Computed values

- BiIn₃O₆ (bismuth indium oxide) in R3, no. 146: DFT (PBEsol) directional harmonic mean hole mass ⟨1/mh*⟩⁻¹ 2.315 m₀, GH 52.53 GPa, Hill Young's modulus EH 140.7 GPa, elastic modulus C11 248.5 GPa, elastic modulus C12 141.3 GPa